At the LDA level, Sb2STe2 (space group #160) (-0.5% biaxial strain parallel to (0001)) shows a volume of 27.9 Å³ per atom.
At the PET-OMat-S (machine-learned potential) level, LiCo3Fe3Ge4 (space group #160) (+1% biaxial strain in (11-20), no Poisson relaxation) shows an energy relative to the unstrained cell of 2.528 meV/atom and a mean in-plane stress, positive in tension of 3.114 GPa.
At the rev-vdW-DF2 level, a 2D sheet of MoWTe3S shows an electron affinity of 3.90 eV.
According to PET-OMat-S (machine-learned potential), Hf2Zr5N7 (space group #12) has a bulk modulus of 240 GPa.
According to PET-MAD-S 1.6 (machine-learned potential), Mg4Bi2O9 (space group #165) (remark: without LO-TO splitting) has a highest zone-center phonon of 651 cm⁻¹.
According to GGA-PBE, IrCuAl3 (space group #156) has a formation energy of -0.58 eV per atom.
At the HSE level, In2GaSb3 (space group #44) (uniaxially strained by +3.6% along [100]) shows a calculated band gap of 0.34 eV.
According to revPBE, a 2D sheet of boron antimonide (biaxially strained in plane by +1.2%) has a calculated band gap of 0.42 eV.